Calculated properties

When a nitrogen vacancy paired with interstitial hydrogen in beta-Si3N4 (N site with 3 Si ligands, mean bond length 1.74 Å, net spin moment 1 μB when the charge is -1 and 0 μB when it is -2, metastable geometry at charge -1) is calculated with HSE (remark: one charge is never the lowest (negative U); such energies were too low in their lab check), the vertical emission energy for radiative capture of an electron by the defect in charge state -1 is 1.41 eV, the vertical excitation energy from the defect level to the CBM, initial charge state -2 is 3.42 eV, the vertical emission energy for radiative capture of a hole by the defect in charge state -2 is 2.34 eV and the Franck-Condon photoionization energy for hole release from charge -1 is 4.35 eV. When HBr on α-quartz SiO2(10-10) hydroxylated with 7.6 vicinal ≡Si–OH per nm² (molecular adsorption, coverage 0.76 nm⁻²) is calculated with r²SCAN+rVV10, the E_def(surface) is 0.18 eV, the deformation energy of the adsorbate is 0.05 eV, the adsorbate-surface interaction energy relative to the deformed fragments is -0.59 eV, the E_c^nl contribution to E_ads is -0.12 eV, the adsorption-induced change in zero-point energy is 0.05 eV and the highest adsorbate harmonic frequency is 1937 1/cm. When an O atom (bonded to 2 In and 2 Zn; 3.46 Å from the defect) at an O vacancy holding one H (charge +1; as H on metal; the missing O was bonded to 1 In and 2 Zn; nearest metals Zn at 1.9 Å, Zn at 2.0 Å, In at 2.3 Å, Zn at 2.8 Å and Zn at 3.1 Å) in amorphous multicomponent oxide with In, Ga and Zn cations in a mole ratio of 5:1:6 is calculated with r²SCAN (remark: not checked against measurements; a learned potential made the glass; includes a lasting rearrangement of the glass; without the cell's charged background, about 0.2 eV higher per unit of positive charge; with the core hole its sign may differ), the initial-state O 1s core-level binding energy shift relative to the O average in the defect-free film is -0.20 eV and the ΔE_B(O 1s, initial state) with respect to the same site in the defect-free cell is -0.24 eV. We ran rev-vdW-DF2 on the splitting of surface-bound SiH2Cl2 into surface-bound SiH2Cl and Cl on the Ni/Si-terminated (111) face of NiSi already carrying 1.7 CH2CHCH2 adsorbates per square nanometer (1.16 nm² surface supercell) (remark: this method missed its lab check on clean surfaces' barriers; the saddle is mainly another motion than the bond's breaking) and found that its E_a from the adsorbed reactant is 0.06 eV and its transition-state energy relative to the separately adsorbed products is 1.47 eV. When vacancy-assisted rhenium migration in hexagonal vanadium nitride VN (P-6m2, no. 187) (on the V sublattice, in a pair with one V vacancy) is calculated with optB86b-vdW on r²SCAN geometries (remark: not checked against measurements; activation energies built on it missed their lab check), the energy barrier for migration parallel to [001] is 2.98 eV, the upper bound on the migration barrier for three-dimensional diffusion is 4.35 eV and the highest saddle-point energy for solute jumps, relative to the most stable solute–vacancy pair is 2.98 eV. We ran r²SCAN on r²SCAN+rVV10 geometries on the adsorbed product of the step TaCl5 → TaCl4* + Cl* on bare Pt(111) (coverage 0.94 per nm²) (remark: the program warned about the relaxation's electronic state; the product may have lower forms) and found that its work function (WF) of the surface with the adsorbed species is 5.76 eV. When the reaction N-H* + SiH2(NEt2)2 → N-SiH2(NEt2)* + HNEt2 (first ligand exchange) on TiN(111) surface with every next-layer N site occupied by NH (surface cell area 0.93 nm²) is calculated with r²SCAN+rVV10 (remark: this method missed its lab check on barriers; a higher saddle may lie on the way; crowded by its periodic images), the energy barrier measured from the adsorbed state is 0.96 eV and the energy of the transition state above the separated reactants is 0.12 eV. When gallium-site scandium paired with a nitrogen self-interstitial in gallium nitride GaN (charge 0, spin 1/2, about C1 symmetry, nucleus: Ga with 4 N at 1.91 to 1.95 Å, 2.54 Å from the atom with the most spin) is calculated with r²SCAN on HSE06 geometries (remark: the isotropic part lacks core polarization; in a test radical the isotropic part was over 25% off the all-electron value), the isotropic hf interaction constant a of ⁶⁹Ga is 189 MHz and the anisotropic part (A∥ − a_iso)/2 of the ⁶⁹Ga hyperfine interaction is 18.5 MHz. We ran harmonic transition-state theory on rev-vdW-DF2 on the reaction Cu(Me-amd)* → Cu* + Me-amd* on Al/Cu-terminated η2-CuAl(001) (axes b < c < a) (Me-amd: N,N'-dimethylacetamidinate) (remark: this method missed its lab check on barriers) and found that its lg(k_fwd/s⁻¹) at 200 °C is 7.9, its lg(k_fwd/s⁻¹) at 300 °C is 8.8, its lg(k_fwd/s⁻¹) at 400 °C is 9.4, its log10 k_b (s⁻¹ per site, unit coverages) at 300 °C is 5.8 and its log10 of the reaction probability per incident gas molecule at 300 °C is 0.0. When hafnium-site zirconium paired with interstitial nitrogen in monoclinic HfO2 (charge +2, spin 1/2, about C1 symmetry, nucleus: Zr with 7 O at 2.07 to 2.29 Å and 1 N at 2.40 Å, part of the defect, 2.4 Å from the atom with the most spin) is calculated with HSE (remark: the isotropic part is numerically unsure by about 3 MHz; the isotropic part lacks core polarization), the zirconium-91 principal hyperfine coupling (smallest in magnitude) is 5.01 MHz, the ⁹¹Zr principal hyperfine coupling constant of intermediate magnitude is 5.30 MHz and the ⁹¹Zr principal hyperfine coupling constant of largest magnitude is 6.83 MHz. When magnesium-site osmium in magnesium oxide MgO (total magnetic moment 0 μB for q = 0 and 1 μB for q = -1) is calculated with DD-r²SCAN, the offset ΔQ of the potential energy curve minima for charge states 0 and -1 is 2.10 amu^½ Å and the peak atomic displacement for the 0/-1 charge-state pair is 0.26 Å. We ran ωB97M-V//ωB97X-D3(BJ) on the ligand redistribution BCl(CH2CH3)2(g) + Zn(C2H5)2(g) → B(CH2CH3)3(g) + Zn(C2H5)Cl(g) (remark: not checked against measurements) and found that its enthalpy of activation at 298 K (singlet pathway, from separated reactants) is 2.3 kJ/mol. We ran r²SCAN with half a core hole on an O atom (neighbours Ga at 1.89 Å (which has 4 O), Zn at 1.96 Å (4 O), Zn at 2.08 Å (5 O), Zn at 2.23 Å (4 O)) in non-crystalline Ga-Zn oxide of metal composition Ga:Zn = 1:5 (defect-free, melt-quenched sample 3, broadened by 1 eV, energy scale aligned to the experimental peak of ZnO) (remark: not checked against measurements; a learned potential made the glass) and found that its O K-edge XAS peak cross-section (1st of 4 peaks) is 1.32 Mb, its O K-edge XAS intensity at the top of peak 2 of 4 (as a cross section) is 1.36 Mb, its absolute height of the 3rd of 4 oxygen K-edge absorption peaks is 0.46 Mb and its oxygen K-edge X-ray absorption cross section at peak 4 of 4 is 0.51 Mb. When interstitial Au in amorphous Ru46W28N26 (largest interstitial voids as initial sites, relaxed, arithmetic mean over sites) is calculated with r²SCAN (remark: not checked against measurements; a learned potential made the glass; the glass settled further at some sites), the solution energy relative to bulk Au is 1.12 eV. We ran LAK on r²SCAN geometries on an O atom (bonded to 3 In; 2.57 Å from the defect) at an O vacancy holding two H (charge 0; as two H on metals; the missing O was bonded to 4 In; nearest metals In at 2.0 Å, In at 2.2 Å, In at 2.3 Å, In at 2.4 Å and In at 3.3 Å) in amorphous In2O3 (remark: such values missed their lab check; a learned potential made the glass) and found that its nuclear quadrupole coupling constant C_Q of ¹⁷O is 5.33 MHz. When diffusion of the Zn_Sc-V_Sc complex in C-type Sc2O3 (path: the lowest for long-range travel, charge -4) is calculated with GGA-PBEsol (remark: the pair may not be bound; not checked against measurements), the migration barrier is 2.22 eV. When Pca2₁ ZrO2 with 3.12% Y on cation sites and 1.56% Cl on anion sites (0 GPa, one Zr31YO63Cl quasirandom supercell, spatially uniform +P to −P switching, tetragonal pathway) is calculated with r²SCAN (remark: the same calculation in r2SCAN+rVV10 missed its lab check; real films switch at far lower fields), the E_c (intrinsic, max. path slope, forward) is 10.6 MV/cm and the ideal coercive field from the steepest point of the switching energy profile, backward is 9.8 MV/cm. We ran binary-encounter-Bethe (BEB) theory on G0W0 levels//ωB97X-D3(BJ) on gaseous Ga(CF3)2 (name: bis(trifluoromethyl)gallium) (remark: not checked against measurements) and found that its electron energy at the ionization cross section maximum is 113 eV. When a Ga atom (bonded to 4 O; 3.49 Å from the defect) at interstitial H (charge -1; as a hydroxyl; nearest metals Ga at 2.4 Å, In at 2.6 Å, Ga at 2.6 Å, Ga at 2.9 Å and In at 3.2 Å) in amorphous In-Ga oxide (In:Ga = 1:5) is calculated with LAK on r²SCAN geometries (remark: such values missed their lab check; a learned potential made the glass; metals trap two of the electrons, and in HSE06 such forms are almost never as stable as charge +1; includes a lasting rearrangement of the glass; the sign means little, as η is near 1), the ⁷¹Ga NMR quadrupolar coupling parameter C_Q is 11.9 MHz. When hafnium-site scandium paired with interstitial hydrogen in ordered Hf0.5Zr0.5O2 (Pc, no. 7) (polar orthorhombic phase, Hf and Zr in alternate (001) planes, charge -1, spin 1/2, about C1 symmetry, nucleus: Zr with 7 O at 2.04 to 2.29 Å, 3.55 Å from the atom with the most spin) is calculated with r²SCAN on HSE06 geometries (remark: hardly checked against measurements for such a metal; this charge is never the stable one; the orbital term is left out, and may be large; the isotropic part lacks core polarization; in a test radical the isotropic part was over 25% off the all-electron value), the axial hyperfine parameter b of ⁹¹Zr (defined by A∥ = a + 2b) is -0.58 MHz. We ran PBEsol on HSE06 geometries on aluminum-site calcium paired with aluminum-site gallium in aluminum nitride AlN (charge +1, spin 1, about C1 symmetry, nucleus: Al with 4 N at 1.85 to 1.93 Å, 1.93 Å from the atom with the most spin) (remark: the isotropic part lacks core polarization) and found that its isotropic ²⁷Al HFCC is -8.12 MHz and its ²⁷Al anisotropic hyperfine constant b (A∥ = a + 2b) is 0.33 MHz. We ran ωB97M-V/SMD//B3LYP-D4 on hydrolytic cleavage of the Si-C linkage of Si(OH)3-CF3 by H3O⁺(aq) (cluster model, low-k film as deposited or plasma-treated) (1 M etchant, 3 more waters treated explicitly, associative channel) (remark: this method missed its lab check; probably too high, as the hydronium must stay beside the bond) and found that its Gibbs energy of activation at 25 °C taken as the largest increase from the reactants or any preceding minimum is 146.5 kJ/mol, its log10 of the pseudo-first-order Eyring rate constant per bond in s⁻¹ at 25 °C and 1 mol/L etchant is -12.9 and its Eyring log(k_2/M⁻¹ s⁻¹) per bond at 25 °C and infinite dilution is -12.9. We ran ωB97M-V/C-PCM//B3LYP-D4 on the Si-N cleavage reaction in the SiN_x wet etch by aqueous HF (model cluster SiF3-NHSiH3) (1 M etchant, 2 more waters treated explicitly, associative channel) (remark: this method missed its lab check; in ωB97M-V/SMD it lies below a neighboring minimum, so is no barrier from that side) and found that its free energy of the hydrogen-transfer transition state TS2 with respect to the isolated reactants at 25 °C is 21.2 kJ/mol. When an SnS-type monolayer of SnSiSSe (Si and S above, Sn and Se below) (in a form with no polar shift, on the polar form's lattice) is calculated with r²SCAN (remark: not checked against measurements; the gap closes away from the polar form, so it's sensitive to the k-mesh), the total energy with respect to the polar structure is 1250.43 meV per 4-atom cell. We ran PBEsol on r²SCAN geometries on interstitial manganese in cubic W (Pm-3n, no. 223) (remark: not checked against measurements) and found that its solution energy of Mn relative to bulk Mn is 4.80 eV. When the protonolysis reaction SiCl(CH3)(NH2)2(g) + NH3(g) → SiCl(NH2)3(g) + CH4(g) is calculated with CCSD(T)//ωB97X-D3(BJ) (remark: the same calculation in ωB97M-V missed its lab check on activation energies), the enthalpy of activation at 298 K (singlet pathway, from separated reactants) is 161.7 kJ/mol. When gas-phase abstraction from TaCl5 by GeH3 to form TaCl4 and GeH3Cl is calculated with CCSD(T)//ωB97X-D3(BJ) (remark: the same calculation in ωB97M-V missed its lab check on activation energies; strong spin-orbit coupling is left out; its basis overbinds saddles with such heavy atoms, so the barrier is probably too low), the enthalpy barrier at 298 K with respect to the free reactants on the doublet potential energy surface is -28.0 kJ/mol. When an O atom (bonded to 2 Ge at 1.73 to 1.79 Å with an angle of 136°; 3.6 Å from the defect's centre; 0.5 Å into the amorphous GeO2 from the interface) at a Ge dangling bond (backed by three Ge) (charge 0; spin moment 1 μB; 1.0 Å into the Ge from the interface) in a stack of GeO2/Ge(111) is calculated with PBEsol ΔSCF on HSE06 geometries (remark: atoms' shifts narrowly missed their lab check; one small model of the interface), the O 1s ΔBE (initial-state part, ref. mean BE inside a-GeO2 without the defect) is -0.15 eV and the screening contribution to the O 1s binding-energy shift with respect to the average inside the a-GeO2 without the defect is -0.75 eV. We ran r²SCAN+rVV10//rev-vdW-DF2 on the reaction Ni(CH3C(CH2)CH3)Cl* → NiCl* + CH3C(CH2)CH3* on Al-terminated Ni2Al3(10-11) (remark: this method puts whole depositions too far uphill) and found that its surface reaction energy ΔE, each adsorbate in its own cell is -0.26 eV. When an O atom (bonded to 1 In and 3 Zn; 3.13 Å from the defect) at an O vacancy with one H 2.3 Å away (charge -1; as H on metal; the missing O was bonded to 1 In and 3 Zn; the metals nearest to the vacant site are In at 1.9 Å, Zn at 2.0 Å, Zn at 2.2 Å, Zn at 2.2 Å and In at 3.0 Å) in non-crystalline In-Zn oxide of metal composition In:Zn = 1:1 is calculated with r²SCAN (remark: not checked against measurements; a learned potential made the glass; it may ionize in a larger cell; metals trap two of the electrons, and in HSE06 such forms are almost never as stable as charge +1; without the cell's charged background, about 0.2 eV higher per unit of positive charge; with the core hole its sign may differ), the initial-state O 1s core-level binding energy shift relative to the O average in the defect-free film is -0.23 eV and the ΔE_B(O 1s, initial state) with respect to the same site in the defect-free cell is 0.07 eV. We ran DD-PBE0 on HSE06 geometries on aluminum-site hafnium paired with oxygen-site nitrogen in α-Al2O3 (R-3c, no. 167) (charge -1, spin 1/2, about C1 symmetry, nucleus: O with 3 Al at 1.81 to 1.94 Å and 1 Hf at 2.07 Å, 2.07 Å from the atom with the most spin) and found that its ¹⁷O isotropic hyperfine coupling constant is 2.17 MHz, its anisotropic part b of the ¹⁷O hyperfine interaction (A∥ = a_iso + 2b) is -6.88 MHz, its ¹⁷O NQCC is 2.13 MHz and its spin density integrated over the atom's Voronoi cell is 0.077 electrons. We ran HSE on an O vacancy with added NH near the interface of amorphous La2O3 on amorphous SiO2 (0.5 Å into the amorphous La2O3 from interface 1) (remark: one site in one model; the passivant doesn't stay bonded at the defect; its depth differs with its charge; this method missed its lab check) and found that its isotropic 14N hyperfine parameter at the most spin-polarized atom in charge state +3 is 25.4 MHz.